| compound | symmetry | system | theory | remark | result |
|---|---|---|---|---|---|
| Mo2C | Pbcn | Mn migration by the vacancy mechanism, on Mo's site, paired with a vacancy of Mo, axes a < c < b, rich limits set by the pure elements or spontaneous vacancies, ignoring other compounds | RPBE on r2SCAN geometries | the same calculation in r2SCAN missed its lab check; a lower path may be missing; diffusion in real samples may be far faster | activation energy of diffusion with equilibrium vacancies (Mo-rich) 4.86 eV; activation energy of diffusion with equilibrium vacancies (C-rich) 4.59 eV |
| HfC | Fm-3m | vacancy-mediated La diffusion, substitutional on the Hf site, paired with a Hf vacancy, chemical potentials limited by the elemental phases or spontaneous vacancy formation, competing compounds neglected | PBEsol on r2SCAN geometries | the same calculation in r2SCAN missed its lab check; an upper bound; a lower path may be missing; diffusion in real samples may be far faster | activation energy of diffusion with equilibrium vacancies (Hf-rich) 10.36 eV; activation energy of diffusion with equilibrium vacancies (C-rich) 9.14 eV |
| ZrB2 | P6/mmm | Be migration by the vacancy mechanism, on Zr's site, paired with a vacancy of Zr, rich limits set by the pure elements or spontaneous vacancies, ignoring other compounds | r²SCAN | this method missed its lab check; may not be converged with the cell's size; an upper bound; diffusion in real samples may be far faster | activation energy of diffusion with equilibrium vacancies (Zr-rich) 9.51 eV; activation energy of diffusion with equilibrium vacancies (B-rich) 6.31 eV |
| RuSi | Pm-3m | vacancy-mediated Pt diffusion, substitutional on the Si site, paired with a Si vacancy, chemical potentials limited by the elemental phases or spontaneous vacancy formation, competing compounds neglected | r²SCAN | this method missed its lab check; an upper bound; diffusion in real samples may be far faster | activation energy of diffusion with equilibrium vacancies (Ru-rich) 2.63 eV; activation energy of diffusion with equilibrium vacancies (Si-rich) 2.90 eV |